zinc-blende BP, +0.75% biaxial strain in the (110) plane
functional: GFN1-xTB (tight binding)
calculated VBM–CBM gap: 2.03 eV
measured: unstrained BP (adamantine, F-43m): band gap = 2.0 eV (300 K)

Ru₃Pt [Pmmm], on the lattice of PtCu3
functional: r²SCAN
calculated VBM–CBM gap: 0.00 eV

Ti₂CN [P4/mmm], on the lattice of Zr2CN
functional: LDA (VWN)
calculated VBM–CBM gap: 0.00 eV

zinc-blende ZnS [F4̄3m], +2% uniaxial strain along [110]
functional: HSE06@PBE
calculated VBM–CBM gap: 3.31 eV
measured: unstrained ZnS (β, F-43m): band gap = 3.6 eV (0 K)

B3 AlSb, at 8 GPa
functional: PBE+D3(BJ)
calculated VBM–CBM gap: 1.05 eV
measured: AlSb (F-43m) at ambient pressure: band gap = 1.58 eV (indirect)

zinc-blende CdS [F-43m]
functional: GW (G0W0 from PBE)
calculated VBM–CBM gap: 1.93 eV
measured: band gap = 2.42 eV (sphalerite, 298 K)

CsBr₂F [P4/mmm]
functional: TPSS
calculated VBM–CBM gap: 2.00 eV

PbBa₃Se₄ [Pm3̄m]
functional: PBE
calculated VBM–CBM gap: 1.63 eV

ZnCu [Fd3̄m]
functional: PBEsol
calculated VBM–CBM gap: 0.00 eV
measured: ZnCu (Pm-3m): band gap = 0 eV (metallic, no gap)

infinite-layer CuCaO₂, +2% biaxial strain in the (100) plane
functional: PBE
calculated VBM–CBM gap: 0.00 eV
measured: unstrained CuCaO2 (P4/mmm): band gap = 1.5 eV

TiMoC₂ [R3̄m]
functional: WC
calculated VBM–CBM gap: 0.00 eV

CdAs2O6 [P-31m], +0.75% uniaxial strain along [0001]
functional: LDA
calculated VBM–CBM gap: 2.03 eV